MgCa<sub>2</sub>SiF<sub>2</sub> (P6<sub>3</sub>/mmc, #194) | HSE06, on the structure from r2SCAN | high-frequency dielectric constant (HSE06) 6.05
Ta<sub>4</sub>Sn<sub>3</sub>O<sub>13</sub> (R3, #146) | r2SCAN | volume per atom 14.9 Å3/atom
Co<sub>2</sub>YB<sub>2</sub> (I4/mmm, #139) | PBEsol | mass density 6.63 g/cm3 | formation energy ΔE<sub>cp</sub> relative to the most competing phases -37 meV per atom | DOS at the Fermi level 0.31 per eV per atom
MgSc<sub>4</sub>B<sub>6</sub> (Cmmm, #65), spin-orbit: if heavy | r2SCAN | r2SCAN resistivity of a square wire of width 8 nm at room temperature, including any spin-orbit correction 23.7 μΩ cm
Sr<sub>6</sub>Ge<sub>5</sub>N<sub>2</sub> (Pmmn, #59) | r2SCAN+rVV10 | compression modulus 51 GPa
WBi<sub>4</sub>O<sub>8</sub>Te (P-42m, #111) | r2SCAN | magnetic moment per atom 0.00 μB per atom
Ga<sub>4</sub>Zn<sub>3</sub>P<sub>6</sub> (C222, #21) | HSE06 | E<sub>form</sub> -0.34 eV atom⁻¹
Cu2CmBS4 (P3121) | r2SCAN | volume per atom 17.2 Å3/atom
VO2F (Cc) | r2SCAN | volume per atom 12.3 Å3/atom
Fe<sub>2</sub>Se<sub>3</sub>S (Pmn2<sub>1</sub>, #31) | HSE06 | computed smallest direct band-gap energy E<sub>g</sub>,dir 2.09 eV
InCu<sub>2</sub>BSe<sub>4</sub>(102) surface (I-4, #82) | r2SCAN | surface formation energy 0.38 J m⁻²
BiGeTe<sub>3</sub>(0001) surface (R-3, #148) | r2SCAN | IP 5.34 eV
Pa<sub>4</sub>Cu<sub>2</sub>O<sub>11</sub>(10-1) surface (C2/c, #15) | r2SCAN+U | IP 5.00 eV
Cu<sub>4</sub>Tl<sub>3</sub>KO<sub>4</sub> (Cm, #8), temperature: 300, bands: hse06, doping: 19 | Boltzmann transport with scattering in proportion to the density of states (r2SCAN's bands fitted to HSE06's, with spin-orbit coupling) | thermoelectric power for 10¹⁹ electrons/cm³ at room temperature in the DOS scattering model -175 uV/K | Seebeck coefficient at room temperature and a hole concentration of 10¹⁹ cm⁻³ (scattering rate proportional to the DOS) 316 uV/K
RuN<sub>3</sub>F<sub>2</sub>(001) surface (P-1, #2) | r2SCAN+rVV10 | surface formation energy 0.10 J m⁻²
YCo3O6 (C2/m), temperature: 300, mass of: Co, mass: 92.9 | Boltzmann equation in PET-MAD, on a structure that the potential relaxed and DFT didn't, with Co's mass set to 92.9 | orientationally averaged κ<sub>ph</sub> at room temperature from the BTE with a machine-learned force field and an artificial mass for one element 24.86 W/(m·K) | phonon thermal conductivity κ<sub>ph</sub> in the best heat-conducting direction at room temperature with the mass of one atomic species altered (Boltzmann transport, machine learning interatomic potential) 34.92 W/(m·K) | smallest eigenvalue of κ<sub>lat</sub> (MLIP, phonon BTE, T = 300 K, one element's mass altered) 10.86 W/(m·K) | ratio of κ<sub>ph</sub> along the most conductive direction to that along the least conductive at room temperature with one element assigned a different mass (Boltzmann transport, ML force field) 3.21 | mean lattice thermal conductivity κ<sub>l</sub> at room temperature from Boltzmann transport using an ML potential, with all elements monoisotopic and one assigned a different mass 24.88 W/(m·K) | mean frequency-normalised phonon broadening at room temperature from Boltzmann transport using an ML force field with one element's atomic mass artificially changed 0.57 %